We ran r²SCAN+rVV10 on MoO2Cl2 adsorbed on a full inhibitor layer of butylamine (bound by BuNH2 → C4H10N* + ½ H2; 5.6 per nm²), less one molecule per cell, on TiN(100) (clean surface) (1.78 nm² periodic slab model) and found that its shortest adsorbate–surface Mo–N distance (Mo of the adsorbate, N of the surface) is 2.09 Å, its shortest adsorbate–surface O–Ti distance (O of the adsorbate, Ti of the surface) is 1.81 Å, its Mo height of the precursor above the pristine layer's top heavy atom is -4.6 Å and its net Bader charge of the adsorbed molecule is -1.42 e.